{"formula": "orthorhombic PdPtSi2", "sg": "Pmc2_1", "case": "(010) face, film thickness 12.1 Å", "xc": "vdW-DF-cx", "density of states within about 0.2 eV of the Fermi energy [states/eV per atom]": 0.470}
{"formula": "orthorhombic AlBN2", "sg": "Pmc2_1", "case": "(010) face, film thickness 15.1 Å", "xc": "DFT-r2SCAN", "electron affinity (EA) [eV]": 2.85}